crystal, system, functional, remark, change in formation energy at +2% biaxial strain in the (001) plane in the most favourable orientation (charge 0) [meV]
zinc blende boron arsenide, "complex formed by interstitial H and a Si atom occupying an As lattice site, ground-state structure at each charge state q", HSE06, it may have changed its form; not checked against measurements, -144